## gaseous tris(dimethylamido)(isopropyl)tin (Sn(iPr)(NMe2)3), C atom (bonded to 3 H and C; one of 2 alike), isolated molecule
r2SCAN on r2SCAN+rVV10 geometries results
Bader atomic charge q(C) in the electronic ground state: -0.04 e
Bader charge on C in the core-hole state, including the charge of the hole: -1.10 e

## 4H-SiC, Ge–vacancy defect pair (Ge_Si–Va_C), 4H polytype, charge +2, on the C site with 4 Si at 1.89 Å and the Si site with 4 C at 1.89 to 1.90 Å
r²SCAN results
remark: the vacancy's electrons may be shared out unevenly
3-atom average of the C net atomic charge (Bader) at 2.4 Å from the defect center: -2.40 e
2-atom average of the Si net atomic charge (Bader) at 2.5 Å from the defect center: 2.31 e
q_Bader(Si) for one atom 2.6 Å from the defect center: 2.45 e
6-atom average of the C net atomic charge (Bader) at 3.2 Å from the defect center: -2.74 e
2-atom average of the C net atomic charge (Bader) at 3.8 Å from the defect center: -2.74 e
q_Bader(C) for one atom 3.9 Å from the defect center: -2.75 e